Computed values

RbYO2 (space group R-3m), (10-11) surface, ending in half a plane of Rb over O / r²SCAN / out-of-plane displacement of outer rubidium atoms (positive away from the slab centre): 0.72 angstrom
KNH₂ (111) (space group P2₁/m, #11), outermost layer H, subsurface N / r2SCAN+rVV10 / out-of-plane displacement of outer hydrogen atoms (positive away from the slab centre): -0.04 angstrom
PtSnTe (210) (space group P2₁3, #198), outermost layer Te, subsurface Pt / r²SCAN / out-of-plane displacement of outer tellurium atoms (positive away from the slab centre): 0.22 angstrom
AgIn2AsSe2 (space group I-4m2), (001) surface, ending in half a plane of Ag over Se / r2SCAN+rVV10 / out-of-plane displacement of outer silver atoms (positive away from the slab centre): -1.34 angstrom